Calculated properties

PBEsol ΔSCF on r2SCAN+rVV10 geometries gives a C atom (in C2H6GaO; bonded to 3 H and C) of the adsorbed product of the step O-GaEt2* + H2O → O-GaEt(OH)* + C2H6 (earlier: GaEt3 binds at O-H and loses Et as C2H6) on (101) surface of α-cristobalite SiO2 with a single-silanol density of 4.9 nm⁻² (adsorption density 0.61 nm⁻²) (remark: its lab check passed, but had no case like this; the product may have lower forms) a core-level C 1s binding energy (from the vacuum level of the adsorbate-free surface, calibrated to one measured line) of 290.23 eV.